r²SCAN gives P-4m2 GaAlAs2 doped with 1.4×10²¹ cm⁻³ S (6.25% of the As sites) (ordered alloy, neutral dopants in a periodic supercell, undoped r2SCAN lattice parameters, without SOC) (remark: the same calculation in HSE06 missed its lab check) a calculated energy gap change of the dopant-free host with an equal number of excess electrons in a homogeneous neutralizing background of -0.006 eV. LAK on r2SCAN geometries gives Si-doped GaAlAs2 (P-4m2, 6.25% of Al sites substituted, 6.8×10²⁰ cm⁻³) (ordered alloy, neutral dopants in a periodic supercell, undoped r2SCAN lattice parameters, without SOC) (remark: the same calculation in HSE06 missed its lab check) a calculated energy gap change of the dopant-free host with an equal number of excess electrons in a homogeneous neutralizing background of -0.003 eV. TASK on r2SCAN geometries predicts that Zn2SnO4 (P4122) with Ge at 3.12% of the Zn positions and a dopant density of 7.7×10^20 cm^-3 (charge-neutral periodic doping, site bonded to 6 oxygen atoms, cell fixed to the undoped r2SCAN lattice, dopant site symmetry 2, no spin-orbit interaction) (remark: the same calculation in HSE06 missed its lab check; another form is close in energy, and other methods may prefer it) has a calculated energy gap change of the dopant-free host with an equal number of excess electrons in a homogeneous neutralizing background of -0.054 eV, a blue shift of the absorption edge of the undoped host at the same electron concentration in jellium of 1.244 eV, an optical mass of the pristine host at the same free-electron density with compensating jellium of 0.482 m_e and an unscreened ω_p of the jellium-compensated pristine host at equal electron concentration of 2.10 eV. TASK on r2SCAN geometries gives AlSb:Si (F-43m, [Si] = 1.1×10²¹ cm⁻³, 6.25% of the Sb sublattice) (neutral dopant repeated periodically, cell clamped at the dopant-free r2SCAN+rVV10 lattice, SO coupling ignored) (remark: the same calculation in HSE06 missed its lab check) a calculated change in E_g on adding as many holes to the undoped host in jellium of 0.039 eV, a m*_h,opt of the undoped host at matched carrier density with jellium compensation of 0.438 m_e and an unscreened plasmon energy of the undoped host at matched hole density in a homogeneous neutralizing background of 1.84 eV. HSE06 on r2SCAN geometries predicts that heavily doped BP (F-43m) with 1.56% substitution of B by C ([C] = 6.7×10²⁰ cm⁻³) (periodic dopants in the neutral charge state, lattice vectors of the r2SCAN-relaxed undoped host, spin-orbit effects omitted) (remark: this method missed its lab check) has a calculated energy gap change of the dopant-free host with an equal number of excess electrons in a homogeneous neutralizing background of -0.021 eV, an optical mass of the pristine host at the same free-electron density with compensating jellium of 0.368 m_e and an unscreened ω_p of the jellium-compensated pristine host at equal electron concentration of 1.58 eV. TASK on r2SCAN geometries predicts that GaSb:Ge (F-43m, [Ge] = 1.1×10²¹ cm⁻³, 6.25% of the Sb sublattice) (neutral dopant repeated periodically, cell clamped at the dopant-free r2SCAN+rVV10 lattice, SO coupling ignored) (remark: the same calculation in HSE06 missed its lab check) has a calculated change in E_g on adding as many holes to the undoped host in jellium of 0.002 eV, an upward shift of the absorption onset energy (pristine host, same hole density, uniform neutralising background) of 0.732 eV, a m*_h,opt of the undoped host at matched carrier density with jellium compensation of 0.336 m_e and an unscreened plasmon energy of the undoped host at matched hole density in a homogeneous neutralizing background of 2.12 eV. TASK on r2SCAN+rVV10 geometries gives HfS2:Br (space group P-3m1) with Br substituting 1.04% of S, [Br_S] = 3.1×10²⁰ cm⁻³ (periodically doped bulk layered solid, neutral dopants, cell held at the pristine r2SCAN+rVV10 size and shape, no spin-orbit interaction) (remark: the same calculation in HSE06 missed its lab check) a calculated energy gap change of the dopant-free host with an equal number of excess electrons in a homogeneous neutralizing background of 0.001 eV, an optical mass of the pristine host at the same free-electron density with compensating jellium of 0.679 m_e and an unscreened ω_p of the jellium-compensated pristine host at equal electron concentration of 0.794 eV. LAK on r2SCAN geometries gives heavily doped BP (F-43m) with 1.56% substitution of B by Be ([Be] = 6.7×10²⁰ cm⁻³) (periodic dopants in the neutral charge state, lattice vectors of the r2SCAN-relaxed undoped host, spin-orbit effects omitted) (remark: the same calculation in HSE06 missed its lab check) a calculated change in E_g on adding as many holes to the undoped host in jellium of 0.010 eV, a m*_h,opt of the undoped host at matched carrier density with jellium compensation of 0.399 m_e and an unscreened plasmon energy of the undoped host at matched hole density in a homogeneous neutralizing background of 1.52 eV. TASK on r2SCAN geometries gives c-BN:Se (F-43m) with Se_N on 1.56% of N sites, 1.3×10²¹ cm⁻³ (periodic dopants in the neutral charge state, lattice vectors of the r2SCAN-relaxed undoped host, spin-orbit effects omitted) (remark: the same calculation in HSE06 missed its lab check) a calculated energy gap change of the dopant-free host with an equal number of excess electrons in a homogeneous neutralizing background of -0.031 eV, an optical mass of the pristine host at the same free-electron density with compensating jellium of 0.396 m_e and an unscreened ω_p of the jellium-compensated pristine host at equal electron concentration of 2.15 eV. LAK on r2SCAN geometries predicts that heavily doped ZnTe (F-43m) with 1.56% substitution of Zn by Na ([Na] = 2.8×10²⁰ cm⁻³) (neutral dopant repeated periodically, cell clamped at the dopant-free r2SCAN+rVV10 lattice, SO coupling ignored) (remark: the same calculation in HSE06 missed its lab check) has a calculated change in E_g on adding as many holes to the undoped host in jellium of 0.001 eV, an upward shift of the absorption onset energy (pristine host, same hole density, uniform neutralising background) of 0.193 eV, a m*_h,opt of the undoped host at matched carrier density with jellium compensation of 0.518 m_e and an unscreened plasmon energy of the undoped host at matched hole density in a homogeneous neutralizing background of 0.860 eV. LAK on r2SCAN geometries gives heavily doped BAs (F-43m) with 1.56% substitution of As by Ge ([Ge] = 5.7×10²⁰ cm⁻³) (periodic dopants in the neutral charge state, lattice vectors of the r2SCAN-relaxed undoped host, spin-orbit effects omitted) (remark: the same calculation in HSE06 missed its lab check) a calculated change in E_g on adding as many holes to the undoped host in jellium of 0.009 eV, a m*_h,opt of the undoped host at matched carrier density with jellium compensation of 0.338 m_e and an unscreened plasmon energy of the undoped host at matched hole density in a homogeneous neutralizing background of 1.53 eV. HSE06 on r2SCAN geometries gives InAlP2 (P-4m2) with Be on 6.25% of the In sites (6.8×10²⁰ cm⁻³) (ordered alloy, periodic array of neutral dopants, at the undoped r2SCAN lattice, no spin-orbit coupling) (remark: this method missed its lab check) a calculated change in E_g on adding as many holes to the undoped host in jellium of -0.005 eV, a m*_h,opt of the undoped host at matched carrier density with jellium compensation of 0.621 m_e and an unscreened plasmon energy of the undoped host at matched hole density in a homogeneous neutralizing background of 1.23 eV. LAK on r2SCAN geometries gives AlSb:Ge (F-43m, [Ge] = 1.1×10²¹ cm⁻³, 6.25% of the Sb sublattice) (neutral dopant repeated periodically, cell clamped at the dopant-free r2SCAN+rVV10 lattice, SO coupling ignored) (remark: the same calculation in HSE06 missed its lab check) a calculated change in E_g on adding as many holes to the undoped host in jellium of 0.028 eV, a m*_h,opt of the undoped host at matched carrier density with jellium compensation of 0.449 m_e and an unscreened plasmon energy of the undoped host at matched hole density in a homogeneous neutralizing background of 1.81 eV. r2SCAN on r2SCAN+rVV10 geometries gives 2H-stacked MoTe2 (P63/mmc) in which bromine substitutes for 1.56% of the tellurium atoms (impurity density 4.1×10²⁰ cm⁻³) (bulk layered crystal, periodic neutral dopants, undoped r2SCAN+rVV10 lattice, site symmetry 3m, no SOC) (remark: the same calculation in HSE06 missed its lab check; another form is close in energy, and other methods may prefer it) a calculated energy gap change of the dopant-free host with an equal number of excess electrons in a homogeneous neutralizing background of -0.001 eV. TASK on r2SCAN geometries predicts that cubic SrTiO3 (Pm-3m) with Sb on 3.7% of the Ti sites (6.2×10²⁰ cm⁻³) (periodic array of neutral dopants, at the undoped r2SCAN lattice, no spin-orbit coupling) (remark: the same calculation in HSE06 missed its lab check; forms that distort the whole host were lower) has a calculated energy gap change of the dopant-free host with an equal number of excess electrons in a homogeneous neutralizing background of 0.059 eV, an optical mass of the pristine host at the same free-electron density with compensating jellium of 0.746 m_e and an unscreened ω_p of the jellium-compensated pristine host at equal electron concentration of 1.07 eV. TASK on r2SCAN geometries predicts that c-SrTiO3:Y (Pm-3m) with Y_Sr on 12.5% of Sr sites, 2.1×10²¹ cm⁻³ (periodic dopants in the neutral charge state, lattice vectors of the r2SCAN-relaxed undoped host, spin-orbit effects omitted) (remark: the same calculation in HSE06 missed its lab check; forms that distort the whole host were lower) has a calculated energy gap change of the dopant-free host with an equal number of excess electrons in a homogeneous neutralizing background of 0.203 eV, an optical mass of the pristine host at the same free-electron density with compensating jellium of 0.807 m_e and an unscreened ω_p of the jellium-compensated pristine host at equal electron concentration of 1.89 eV.